DFT results

crystal & space group & case & functional & remark & result & experiment \\
\hline
Bi4Sb2S9 & C2/c & - & HSE06 hybrid DFT & - & calculated band-gap energy 1.9 eV & - \\
Ca2AlO3Cl & P4/nmm & - & HSE06 hybrid DFT & - & calculated band-gap energy 5.7 eV & - \\
Ag8In3 intermetallic & C2/m & - & r2SCAN meta-GGA & - & mean atomic volume 19 Å³/atom & - \\
K2Ag2GeSe4 & Fddd & - & HSE06 hybrid DFT & - & calculated band-gap energy 2.0 eV & K2Ag2GeSe4 (orthorhombic): band gap = 2.0 eV \\
hafnium iron silicide (Hf6Fe16Si7) & Fm-3m & - & r2SCAN meta-GGA & - & ΔEf -0.4 eV atom⁻¹ & - \\
Ga2Cu2Te3S & C2 & - & HSE06 with spin-orbit coupling & - & calculated band-gap energy 1.3 eV & - \\
TiNb3S6 & P6322 & - & r2SCAN meta-GGA & the magnetic order is undecided & largest atomic magnetic moment 0.78 μB; volume magnetization μ0M 0.06 T; Fermi-level spin polarization magnitude 74 %; energy by which FM order is favored over the best competing order 2 meV per magnetic atom & - \\
titanium tin oxide (Ti2SnO6) & P42/mnm & (110) surface & r2SCAN meta-GGA & - & ionization potential (IP) 7.8 eV & - \\
V4Ge2C(11-20) surface & P-62m & - & r2SCAN meta-GGA & on the VGe side of (11−20), with the saddle 1.00 eV below the gas & energy barrier for dissociating gaseous H2O on the surface (r²SCAN) 0.00 eV & - \\
potassium dysprosium copper selenide (K2Dy4Cu4Se9) & C2/m & - & r2SCAN meta-GGA & 4f moments left out & net magnetic moment μ 0.0 Bohr magnetons per atom & - \\
magnesite (MgCO3) & R-3c & - & r2SCAN+rVV10 & - & B0 122 GPa & bulk modulus = 117 GPa \\
zirconium copper antimonide (Zr5CuSb3) & P63/mcm & - & r2SCAN meta-GGA & - & net magnetic moment μ 0.0 Bohr magnetons per atom & - \\
dysprosium aluminum silicide (DyAl2Si2) & P-3m1 & - & r2SCAN meta-GGA & - & B0 85 GPa & - \\
ScFe6Sn6 & P6/mmm & (0001) surface & r2SCAN meta-GGA & on (0001), C next to Fe, O to Fe and Sn & E_ads(dissociated CO2, adjacent fragments, r2SCAN) 0.05 eV & - \\
hafnium zinc nitride (Hf2ZnN) & Cmcm & (150) surface & RPBE & on (150) & activation barrier Ea for dissociating gaseous N2 on the surface, calculated with the RPBE functional 0.00 eV & - \\
V2O5H2 & C2/m & - & r2SCAN+U+rVV10 & - & mass density 3.58 g cm⁻³; energy above the convex hull of competing phases 46 meV atom⁻¹ & - \\